Calculated properties

* CH* → C* + H* on the Si-terminated (111) surface of NiSi2: RPBE//rev-vdW-DF2 (remark: not checked against measurements) reaction energy (each species adsorbed separately) 0.96 eV
* polar o-ZrO2 co-doped on the cation sublattice with Ga (6.25%) and Nb (6.25%), stress-free, one quasi-random Zr28Ga2Nb2O64 cell: r²SCAN+rVV10 (remark: not checked against measurements) mean optical permittivity 5.10
* non-crystalline In–Ga–Zn oxide with [In]:[Ga]:[Zn] = 1:3:6, O atom (of a hydroxyl; neighbours Ga at 1.85 Å (which has 5 O), Ga at 2.04 Å (5 O); H at 0.982 Å; 0.98 Å from the defect) at interstitial H (charge +1; as a hydroxyl; nearest metals Zn at 2.4 Å, Ga at 2.4 Å, Ga at 2.5 Å, Ga at 2.5 Å and Zn at 2.6 Å): r²SCAN with half a core hole (remark: such values missed their lab check; a learned potential made the glass; includes a lasting rearrangement of the glass) shift of the onset of the O K-edge absorption (relative to the same atom without the defect) 2.55 eV, shift of the centroid of the O K-edge absorption (relative to the same atom without the defect) 1.41 eV
* an isolated pair of neutral Mn and Ba atoms, lowest electronic state found: scalar-relativistic r²SCAN highest occupied orbital energy (0.3 Å apart) -3.33 eV, highest occupied orbital energy (0.35 Å apart) -4.42 eV, highest occupied orbital energy (0.4 Å apart) -4.79 eV, highest occupied orbital energy (0.45 Å apart) -3.07 eV, highest occupied orbital energy (0.5 Å apart) -2.58 eV, highest occupied orbital energy (0.6 Å apart) -2.46 eV
* dissociative electron capture by gaseous CuHF to give CuH⁻ and atomic fluorine: PBE0-D3(BJ)//ωB97X-D3(BJ) (remark: not checked against measurements) thermochemical threshold energy at 0 K 2.85 eV
* clean ruthenium (0001) surface, reaction HfCl4 → HfCl3* + Cl* at a full inhibitor layer of CF3COOH (bound by CF3COOH → C2O2F3* + ½ H2; 6.3 per nm²), less one molecule per cell,, 1.57 nm² cell: rev-vdW-DF2//r²SCAN+rVV10 (remark: not checked against measurements; includes a rearrangement of the surface; the inhibitors move aside, over an unknown barrier) reaction energy (from the separated reactants to the adsorbed products) -1.01 eV
* clean tungsten (110) surface, reaction HfCl4 → HfCl3* + Cl* at a full inhibitor layer of butanethiol (bound by BuSH → C4H9* + S* + ½ H2; 2.7 per nm²), 1.48 nm² cell: r²SCAN+rVV10 (remark: not checked against measurements; the inhibitors move aside, over an unknown barrier) reaction energy (from the separated reactants to the adsorbed products) -0.78 eV
* clean molybdenum (110) surface, reaction [CH3S]* + MoCl5 → Cl* + [CH3S]MoCl4 at a full inhibitor layer of methanethiol (bound by MeSH → CH3S* + ½ H2; 7.8 per nm²), 1.54 nm² cell, gas at 10 Pa: transition-state theory on rev-vdW-DF2//r²SCAN+rVV10 (remark: not checked against measurements; each molecule is taken to wait as the bound ion; from a constrained structure, not a true saddle; the adsorbed precursor is ionized, so this holds only at about one per cell; with estimated vibrations) Arrhenius activation energy of the reaction from the adsorbed state (400 °C) 1.97 eV, log10 of the rate constant of the reaction from the adsorbed state in s⁻¹ (400 °C) -2.8